Simulation summary

crystal	space group	case	functional	remark	result	measured
NbVMo2	Fm-3m	-	OFR2	-	calculated Eg 0.00 eV	-
Mg1 S2 Te2 Zn3	C2, monoclinic	-	PBEsol+D3(BJ)+U	doubtful: it includes the strain energy of another functional's geometry	mixing energy relative to Mg2STe and Zn2STe in the I-42d structure 9.737 meV/atom	-
LiNbO3-type zinc metatitanate	-	under biaxial strain of +3% in the (0001) plane	r2SCAN	-	length of lattice vector a 5.235 Å; unit-cell parameter c 13.41 Å; mass per unit volume 5.048 g/cc; mean nearest-neighbour distance 1.909 Å; distance from titanium to the closest atom in its first coordination shell 1.874 Å; maximum first-shell Ti–neighbour separation r_max 1.874 Å	unstrained ZnTiO3 (LiNbO3 type, R3c): a = 5.095, c = 13.718 Å; unstrained ZnTiO3 (R-3): density = 5.12 g/cm³ (298 K)
Cd1 In1 Sb1 Se1	R3m, rhombohedral	using the CdInAsSe cell parameters	SCAN	-	calculated Eg 0.00 eV	-